According to HISS, a near-interface V_S–O defect in an a-SiO₂/ML MoS₂ stack (1.5 Å into the monolayer MoS2 from interface 1) (remark: one site in one model; shallow levels aren't counted) has an energetically favoured defect charge q throughout the energy gap of single-layer MoS₂ of 0.00 e. At the HSE06+D3(BJ) level, near-interface V_O, amorphous Al₂O₃ on 1L MoS₂ (2.1 Å into the amorphous Al2O3 from interface 1, at a site bonded to 3 Al) (remark: one site in one model; shallow levels aren't counted; a nearby site is lower; a lower state of another sort isn't counted; includes a wider rearrangement of the stack; a lower structure may be missing) shows an energetically favoured defect charge q throughout the energy gap of single-layer MoS₂ of 2 e.